[DFT-HSE06] Pt3TeS2Se3, sheet (remark: doubtful: it includes the strain energy of another functional's geometry): ΔE_mix vs. isostructural 2D PtSSe and 2D PtTeSe = -5.029 meV per atom